Computed values

We ran r2SCAN on GaNiSb (space group F4̄3m) and found that its unscreened plasma energy of free electrons is 5.89 eV, its lowest plasmon is 15.85 eV, its sunlight absorbed by an opaque piece is 41 %, its daylight through a 10 nm film is 12 % and its mean interband ε2 from 800 to 2500 nm is 16.
We ran r2SCAN on Zn₃PdZr₄ (space group P4/mmm) and found that its unscreened plasma energy of free electrons is 2.84 eV, its least unscreened plasma energy over polarisations is 2.04 eV, its lowest plasmon is 14.99 eV, its sunlight absorbed by an opaque piece is 42 %, its daylight through a 10 nm film is 22 % and its width of hyperbolic range is 0.00 eV.
We ran r2SCAN on Pd₁₂La₄As (space group Im3̄m) and found that its unscreened plasma energy of free electrons is 2.91 eV, its lowest plasmon is 10.29 eV, its sunlight absorbed by an opaque piece is 51 %, its daylight through a 10 nm film is 28 % and its mean interband ε2 from 800 to 2500 nm is 24.
We ran r2SCAN on TiPt2Zn2 (space group Cmmm) and found that its unscreened plasma energy of free electrons is 5.33 eV, its least unscreened plasma energy over polarisations is 3.55 eV, its lowest plasmon is 13.38 eV, its plasmonic quality −ε1/ε2 at 633 nm is 0.17, its sunlight absorbed by an opaque piece is 42 % and its daylight through a 10 nm film is 32 %.
When ZnMg₂Si₂ (space group P1̄) is calculated with r2SCAN, the unscreened plasma energy of free electrons is 3.29 eV, the least unscreened plasma energy over polarisations is 2.58 eV, the lowest plasmon is 14.74 eV, the sunlight absorbed by an opaque piece is 45 %, the daylight through a 10 nm film is 14 % and the width of hyperbolic range is 0.00 eV.
We ran r2SCAN on NbTi₅C₆ (space group C2/m) and found that its unscreened plasma energy of free electrons is 4.65 eV, its least unscreened plasma energy over polarisations is 4.57 eV, its lowest plasmon is 12.34 eV, its sunlight absorbed by an opaque piece is 51 %, its daylight through a 10 nm film is 25 % and its width of hyperbolic range is 0.00 eV.
We ran r2SCAN on In₃CuNi₂Mg₃ (space group P6̄2m) and found that its unscreened plasma energy of free electrons is 4.87 eV, its least unscreened plasma energy over polarisations is 4.65 eV, its lowest plasmon is 12.17 eV, its plasmonic quality −ε1/ε2 at 633 nm is 0.00, its sunlight absorbed by an opaque piece is 34 % and its daylight through a 10 nm film is 17 %.
When Ga₄ZnBa₂Ge₃ (space group P4̄m2) is calculated with r2SCAN, the unscreened plasma energy of free electrons is 4.64 eV, the least unscreened plasma energy over polarisations is 1.22 eV, the lowest plasmon is 12.35 eV, the plasmonic quality −ε1/ε2 at 633 nm is 0.09, the sunlight absorbed by an opaque piece is 39 % and the daylight through a 10 nm film is 19 %.